Computed values

non-crystalline In–Ga–Zn oxide with [In]:[Ga]:[Zn] = 1:3:6, H atom (neighbours Zn at 1.82 Å (which has 3 O), Ga at 1.85 Å (4 O), In at 2.05 Å (5 O); nearest O at 2.44 and 2.51 Å) at an O vacancy holding one H (charge 0; as H on metal; the missing O was bonded to 1 In, 1 Ga and 2 Zn; nearest metals Zn at 1.7 Å, Zn at 1.9 Å, Ga at 2.2 Å, In at 2.3 Å and Zn at 2.8 Å)
functional: r2SCAN
remark: a learned potential made the glass; it may ionize in a larger cell; this form is never the stable one in HSE06
atomic s spin population ρs in the PAW sphere: 0.028 electrons

tetragonal (P42/nmc) Hf0.5Zr0.5O2:Gd with Gd at a cation-site fraction of 6.25% and compensating V_O at an O-site fraction of 1.56%, clamped to the polar phase's (001) plane at -1% biaxial strain, in its own lowest orientation, one quasi-random Hf15Zr15Gd2O63 cell
functional: r2SCAN
remark: the same calculation in r2SCAN+rVV10 missed its lab check; the tetragonal cell is distorted, and is tetragonal only on average
relative energy with respect to the ferroelectric Pca2_1 film: 29.8 meV per formula unit

EI fragmentation RuF(CO) + e⁻ → [CO]⁺ + RuF + 2e⁻ (gas phase)
functional: CCSD(T)//ωB97X-D3(BJ)
remark: not checked against measurements
0 K thermochemical limit for the reaction: 16.06 eV

a-Al3O3N, one Ar atom
functional: PBE0-D3(BJ) on r²SCAN+rVV10 geometries
remark: not checked against measurements; a learned potential made the glass
solution energy E_sol at the lowest-energy site (gas-phase reference, negative = bound, median over 5 simulation cells): 1.93 eV

bare (10-10) surface of GaN, etch step (*N)2(*NH)GaCl → the surface without it + GaCl(g) (GaCl leaving; once the site has reacted with 1 HCl), 0.99 nm² cell
functional: HSE06-D3(BJ)//r²SCAN+rVV10
remark: not checked against measurements; it's only for a move to another site
reaction energy (to the adsorbed products, before desorption): 3.66 eV

clean copper (111) versus OH-terminated amorphous HfO2 (6.7 OH/nm²), initial uptake of dichlorobis(cyclopentadienyl)hafnium after the inhibitor butanethiol (100 Pa; a layer with a one-molecule gap in each cell wherever it stays), precursor at 10 Pa
functional: transition-state theory on optB88-vdW//r²SCAN+rVV10 (no better than guessing on published processes)
remark: r2SCAN+rVV10 missed its lab check on sticking probabilities; first steps on ideal surfaces, not a film's selectivity; one patch of a glass that a learned potential made; the limits are for a further step that takes 1 s or no time; this approach missed its lab check on selectivity; uptake on Cu(111) is rough; uptake on HfO2 is rough
lower limit of the common logarithm of the Cu(111)-to-HfO2 uptake-rate ratio at 150 °C: -26.7
lower limit of the common logarithm of the Cu(111)-to-HfO2 uptake-rate ratio at 250 °C: -24.9
upper bound of log_10(r_Cu(111)/r_HfO2), r = uptake rate, at 150 °C: -23.1
upper bound of log_10(r_Cu(111)/r_HfO2), r = uptake rate, at 250 °C: -19.7

gas-phase silylation MoH2Cp2 + SiH4 → MoH(SiH3)Cp2 + H2
functional: transition-state theory with Eckart tunneling on ωB97M-V//ωB97X-D3(BJ)
remark: not checked against measurements
high-pressure-limit log₁₀(reaction efficiency per collision) at 100 °C: -33.5
high-pressure-limit log₁₀(reaction efficiency per collision) at 200 °C: -27.5
high-pressure-limit log₁₀(reaction efficiency per collision) at 300 °C: -23.5
high-pressure-limit log₁₀(reaction efficiency per collision) at 400 °C: -20.6

bare (110) face of tungsten, reaction Hf(MeCp)2Me(OMe) → Hf(MeCp)2(OMe)* + Me* (Hf(MeCp)2Me(OMe) = methoxo(methyl)bis(methylcyclopentadienyl)hafnium) at a full inhibitor layer of (dimethylamino)trimethylsilane (bound by SiMe3(NMe2) → SiC5H14N* + ½ H2; 2.0 per nm²), 1.48 nm² cell, gas at 10 Pa
functional: transition-state theory on rev-vdW-DF2//r²SCAN+rVV10
remark: not checked against measurements; an unconfirmed saddle; the inhibitors move aside, over an unknown barrier; with estimated vibrations
lg(k/s⁻¹) for the reaction starting from the adsorbed state, 250 °C: -6.9

gas-phase reaction SiCl3 → SiCl2 + Cl
functional: ωB97M(2)//PBE0-D3(BJ)
enthalpy of bond dissociation at 298 K: 267.9 kJ/mol

a-InGaZnO4 at a low density of 5.24 g/cm³, O atom (bonded to 1 In, 1 Ga and 1 Zn; 2.29 Å from the defect) at interstitial H (charge -1; as a hydroxyl; nearest metals Zn at 2.4 Å, In at 2.7 Å, Zn at 2.8 Å, In at 2.9 Å and In at 2.9 Å)
functional: LAK on r²SCAN geometries
remark: such values missed their lab check; a learned potential made the glass; it may ionize in a larger cell; metals trap two of the electrons, and in HSE06 such forms are almost never as stable as charge +1
NQCC C_Q for ¹⁷O: 4.94 MHz

beta-Si3N4 (P63/m), interstitial C, net spin 1 μB at charge +1 and 2 μB at charge 0, in a metastable form at charge +1
functional: r2SCAN
remark: a lower electronic state was found; from an extrapolated curve; such values missed their lab check
E_rel (q = +1, from the q = 0 geometry): 1.62 eV

(001)-oriented monoclinic HfO2 between (001)-oriented Ti3AlC electrodes, model's 8 Al atoms bonded to twelve Ti in the electrode in a stack
functional: PBEsol on r²SCAN geometries
remark: atoms' shifts narrowly missed their lab check; one small model of the interface; the stack's own moments are left out; the frozen core made Al's shifts 12% off in test molecules
avg. Al 2p ΔBE (initial state, vs. electrode-interior avg.): 0.00 eV
lowest aluminum 2p core-level binding-energy shift (initial state) from the average over the interior of the electrode: -0.12 eV
maximum initial-state ΔEB(Al 2p) relative to the mean EB inside the electrode: 0.12 eV

elementary step Ru(CH3C(CH)C(CH2)CH3)(ads) → Ru(ads) + CH3C(CH)C(CH2)CH3(ads) on the Ru(0001) surface
functional: harmonic transition-state theory on rev-vdW-DF2
remark: this method missed its lab check on barriers
log10 kf(200 °C) in s⁻¹: 10.5
log10 kf(300 °C) in s⁻¹: 10.8
log10 kf(400 °C) in s⁻¹: 11.1
base-10 logarithm of the per-site reverse rate constant in s⁻¹ at 300 °C and unit coverages: 7.7

polar orthorhombic (Pca21) Hf0.5Zr0.5O2 with La on 6.25% of the cation sites and compensating vacancies on 1.56% of the O sites, (001) film at +3% biaxial strain, one quasi-random Hf15Zr15La2O63 cell
functional: HSE06 on r²SCAN+rVV10 geometries
remark: not checked against measurements
calculated band-gap energy (counting any defect levels): 4.92 eV

reaction Fe(CO)3(NH3)(g) + e⁻ → Fe(CO)2(NH3)⁻(g) + CO(g)
functional: PBE0-D3(BJ)//ωB97X-D3(BJ)
remark: not checked against measurements; a ground state's spin is unsure
0 K thermochemical limit for the reaction: 1.15 eV

gaseous GaH2Et, name: ethyldihydridogallium
functional: ωB97M-V//ωB97X-D3(BJ)
remark: not checked against measurements
first adiabatic ionization energy: 8.74 eV
EA_adiab: 0.10 eV
vertical detachment energy of the anion: 0.75 eV

H-capped silicon (100)-(2×1) surface, one H on each atom of the dimers, SiH4 adsorbed, 1.18 nm² cell, gas at 10 Pa
functional: transition-state theory on optB88-vdW//r²SCAN+rVV10
remark: not checked against measurements
common logarithm of the fraction of sites occupied by the intact molecule at equilibrium at 250 °C, disregarding reactions: -7.7

the aqueous cleavage of the Si-O bond of Si(OH)2-O in the ring Si(OH)2O(Si(OH)2O) (a cluster model of strained SiO2) by HF2⁻, 3 further explicit waters, etchant at 1 mol/L, associative path
functional: PBE0-D3(BJ)/SMD//B3LYP-D4
remark: this method missed its lab check; the change with temperature is unreliable
log10 of the Eyring rate constant per bond (s⁻¹) at 80 °C and 1 M etchant: 8.8

aqueous ring-opening hydrolysis of Si(NH2)2NH(SiH2NH) (a cluster representing silicon nitride) via H3PO4-assisted Si–N cleavage at Si(NH2)2-NH, 3 further explicit waters, etchant at 1 mol/L, associative path
functional: LC-ωPBE-D3(BJ)/SMD//B3LYP-D4
remark: this method missed its lab check
Int3 adduct free energy vs. free reactants (25 °C): -74.9 kJ/mol
Gibbs energy of the fourth transition state relative to the separated reactants (Si-O forms and H transfer, 25 °C): -43.5 kJ/mol
ΔG(separated reactants → adduct Int4) at 25 °C: -118.4 kJ/mol
relative Gibbs energy of transition state 5 (Si–O scission, 25 °C, separated reactants = 0): -32.1 kJ/mol
free energy of intermediate 5 (adduct) at 25 °C with respect to the separated reactants: -87.2 kJ/mol
free energy of the sixth transition state (Si-N bond breaking) relative to the isolated reactants at 25 °C: -74.2 kJ/mol

an isolated pair of neutral S and Ga atoms, lowest electronic state found, classical scattering by the repulsive part of the potential, by centre-of-mass energy
functional: scalar-relativistic MP2
remark: not checked against measurements
transport cross-section σtr at E = 100 eV: 3.20 Å²
transport cross-section σtr at E = 300 eV: 1.88 Å²
transport cross-section σtr at E = 1000 eV: 0.981 Å²
transport cross-section σtr at E = 3000 eV: 0.464 Å²

the reaction Mo(CO)* → Mo* + CO* on Mo/N-terminated β-Mo2N(001)
functional: rev-vdW-DF2
remark: this method puts whole depositions too far uphill
energy of reaction with all species adsorbed separately: 0.06 eV

non-crystalline In–Ga–Zn oxide with [In]:[Ga]:[Zn] = 4:2:3, O atom (neighbours Ga at 1.85 Å (which has 3 O), Zn at 2.03 Å (5 O), Zn at 2.07 Å (4 O), Zn at 2.22 Å (5 O); 3.2 Å from the defect) at an O vacancy (charge +1; the missing O was bonded to 1 In, 1 Ga and 2 Zn; nearest metals Ga at 1.9 Å, Zn at 2.2 Å, Zn at 2.2 Å, In at 2.9 Å and Ga at 3.2 Å)
functional: LAK on r²SCAN geometries
remark: a learned potential made the glass; this form is never the stable one in HSE06
atomic s spin population ρs in the PAW sphere: 0.004 electrons
α minus β p-electron population in the atom's PAW sphere: 0.081 electrons

the reaction IrH(CO)3* → Ir(CO)3* + H* on Al/Ir-terminated IrAl(110)
functional: r²SCAN+rVV10//rev-vdW-DF2
remark: the same calculation in rev-vdW-DF2 missed its lab check
forward activation barrier from the adsorbed reactant: 0.05 eV

Mo(Cl) Σ3 (112)/[1-10] symmetric tilt grain boundary, bcc Mo host with Cl at the boundary, substituting on the most open Mo site, one solute atom per 0.73 nm²
functional: r2SCAN
remark: this method missed its lab check
segregation energy relative to a substitutional site in bulk Mo (negative = favorable segregation): -0.32 eV

Lu-doped polar orthorhombic HfO2 (Pca2₁) with Lu on 12.5% of cation sites and charge-compensating vacancies on 3.12% of O sites, stress-free, one quasi-random Hf28Lu4O62 cell, uniform polarization reversal with oxygen crossing the cation planes, through Pbcm
functional: r2SCAN
remark: the same calculation in r2SCAN+rVV10 missed its lab check; real films switch at far lower fields
intrinsic coercive field for forward switching, from the steepest slope of the energy path: 21.9 MV/cm
intrinsic switching field from the maximum slope of the energy path, backward: 28.7 MV/cm

aqueous conversion of [Ru(HO2)(OH)3(H2O)2] (octahedral, triplet, ligand bound by 1 O, protonated at O) to [Ru(HO2)(OH)3(H2O)2] (octahedral, singlet, ligand bound by 1 O, protonated at O), ligand, in any protonation state: peroxide
functional: PBE0-D3(BJ)/SMD//B3LYP-D4 with no outer waters
remark: not checked against measurements
standard Gibbs energy change (ΔG°, 25 °C): 18.7 kJ/mol

bare (111) face of copper, reaction [C4H9S]* + TaCl5 → Cl* + [C4H9S]TaCl4 at a full inhibitor layer of butanethiol (bound by BuSH → C4H9S* + ½ H2; 6.1 per nm²), less one molecule per cell,, 1.48 nm² cell, gas at 10 Pa
functional: transition-state theory on optB88-vdW//r²SCAN+rVV10
remark: not checked against measurements; from a constrained structure, not a true saddle; the top may be a constrained point on the way into the layer; with estimated vibrations
log10 of the net turnover frequency in s⁻¹ at 250 °C, neglecting competing reactions: -4.4
log10 of the net turnover frequency in s⁻¹ at 400 °C, neglecting competing reactions: -3.6
log10 of the net turnover frequency in s⁻¹ at 550 °C, neglecting competing reactions: -3.1

amorphous oxide of In and Zn in the atomic ratio 1:5, Zn atom (neighbours O at 1.91, 1.94, 1.99 and 2.00 Å; nearest metal Zn at 2.88 Å; 5.05 Å from the defect) at an O vacancy (charge +1; the missing O was bonded to 4 Zn; nearest metals Zn at 1.9 Å, Zn at 1.9 Å, Zn at 2.0 Å, Zn at 2.1 Å and Zn at 3.5 Å)
functional: HSE06 on r²SCAN geometries
remark: not checked against measurements; a learned potential made the glass; it may ionize in a larger cell; the isotropic part lacks core polarization; this form is never the stable one in HSE06
isotropic value of the ⁶⁷Zn hyperfine A tensor: 15.4 MHz
principal ⁶⁷Zn hyperfine coupling constant of smallest magnitude: 14.2 MHz
principal value of A(⁶⁷Zn) with the second-largest magnitude: 14.6 MHz
⁶⁷Zn hyperfine principal value (largest in magnitude): 17.4 MHz

2H-MoS2 (P63/mmc), Sn on S's site
functional: HSE06
nearest-neighbour Sn–Mo distance, charge state 0: 2.93 Å
distance of the Sn atom from the lattice site, charge 0: 0.65 Å
nearest-neighbour Sn–Mo distance, charge state -1: 2.83 Å
distance of the Sn atom from the lattice site, charge -1: 0.54 Å
nearest-neighbour Sn–Mo distance, charge state -2: 2.77 Å
distance of the Sn atom from the lattice site, charge -2: 0.48 Å

one P atom filling a monovacancy 2.3 Å beneath the Pt(111) surface, P relaxes off the site
functional: rev-vdW-DF2
Δz of P from the topmost clean-surface atoms (positive outward): -0.96 Å
shift of P from its lattice site: 1.67 Å
P–Pt nearest-neighbour distance: 2.17 Å
Bader charge on P: 0.75 e
max. host atom displacement: 1.03 Å

aqueous [RhCl5(H2O)]²⁻, octahedral, singlet
functional: ωB97M-V/SMD//B3LYP-D4 with no outer waters
partial charge on Rh from IAO population analysis: 0.96 e
mean q_IAO per Cl ligand: -0.62 e
aqua ligand charge (IAO): 0.14 e
highest IAO charge on any H atom: 0.422 e

perovskite-phase SrTiO3 with Hf occupying 1 of the Ti sites in 4 formula units, (001) film at 0% biaxial strain, space group P1, pseudocubic axes a ≤ b, single domain at 0 K and fixed strain
functional: PBEsol
remark: the same calculation in r2SCAN+rVV10 missed its lab check; for one orientation of the dopants; the cell is polar, so this may be a frozen ferroelectric's response; omits the quantum motion that keeps real SrTiO3 non-polar
directionally averaged static relative permittivity εr: 74.5
out-of-plane ε(0): 51.7
static dielectric constant along a: 81.1
static relative permittivity along the b axis: 90.7
static permittivity parallel to the c axis: 51.7